First-principles data

Task: estimate the PBE+U result for YCrO4 (I41/amd).
Answer: heat of formation -2.78 eV per atom